Compound & Case & Method & Remark & Theoretical E_gap [eV] \\
\hline
Co3Pt2Al & film with its surfaces parallel to the (110) planes, t_film ≈ 8 Å, surface ∥ parent {110}_tet, Ti replacing the outermost Al & r2SCAN meta-GGA & doubtful & 0.00 \\